Within LAK on r2SCAN geometries, a Ga atom (neighbours O at 1.83, 1.85, 1.85 and 1.86 Å; nearest metal Zn at 3.13 Å; 3.06 Å from the defect) at interstitial H (charge 0; as H on metal; nearest metals Zn at 1.7 Å, In at 2.1 Å, Ga at 2.7 Å, Zn at 2.8 Å and Ga at 3.0 Å) in a-InGaZnO$_4$ obtained at a quenching rate of 270 K ps⁻¹ (remark: a learned potential made the glass; the structure isn't a minimum in HSE06; the isotropic part lacks core polarization; this form is never the stable one in HSE06) is found to have an isotropic ⁶⁹Ga hyperfine coupling of -32.5 MHz, a principal ⁶⁹Ga hyperfine value (smallest in size) of -31.3 MHz, a principal ⁶⁹Ga hyperfine value (middle in size) of -32.7 MHz and a principal ⁶⁹Ga hyperfine value (largest in size) of -33.4 MHz.
Within DFT (r2SCAN), the metal with the most spin at an O vacancy holding one H (charge 0; with one electron trapped on metals) in Ga$_2$O$_3$ with an amorphous structure (remark: not checked against measurements; a learned potential made the glass; this method's Ga and In couplings were 30 to 70% too small in two measured radicals; the isotropic part lacks core polarization; such forms are almost never the stable ones; some sites may ionize in a larger cell) is found to have an isotropic ⁶⁹Ga hyperfine coupling (mean over 23 sites where that is Ga) of 2580 MHz, an isotropic ⁶⁹Ga hyperfine coupling (lowest of 23 sites where that is Ga) of 980 MHz, an isotropic ⁶⁹Ga hyperfine coupling (highest of 23 sites where that is Ga) of 4530 MHz, a scatter (1σ) of the isotropic ⁶⁹Ga hyperfine coupling (over 23 sites where that is Ga) of 1078 MHz, an isotropic ⁶⁹Ga hyperfine coupling (mean over the 11 sites where it's bonded to 3 O) of 2521 MHz and an isotropic ⁶⁹Ga hyperfine coupling (mean over the 5 sites where it's bonded to 3 O and 1 H) of 2821 MHz.